DFT results

With MACE-MPA-0 (machine-learned potential), we obtain for CrNbCSi [R3m] a ΔE_f of -0.28 eV/atom.

Calculations on BeMnAsCl [Cm, No. 8] with rev-vdW-DF2 yield an average As-site bond length (4 nearest neighbors) of 2.353 Å.